Computed values

- Al₂O₃(0001) (α phase, clean surface), Cl atom (bonded to Al of the surface; one of 3 alike) of reacted PCl3 (split into P (on O) and 3 × Cl (on Al)), coverage 0.73 × 10¹⁴ cm⁻²: r2SCAN+rVV10 (remark: other products may be lower) bond length between adsorbate Cl and surface Al 2.10 Å, z − z(top heavy atom of the adsorbate-free surface) 2.7 Å
- dried amorphous SiO2, with strained, exposed Si and 1.4 free OH per nm², Cl atom (in AlCl2; bonded to Al) of reacted AlCl3 (split into AlCl2 (on O) and Cl (on Si)), coverage 0.69 per nm²: r2SCAN+rVV10 (remark: one small patch, and a learned potential made the glass; the surface is metastable, as it has a lower form; other products may be lower) Cl–Al bond length 2.11 Å, z − z(top heavy atom of the adsorbate-free surface) 1.1 Å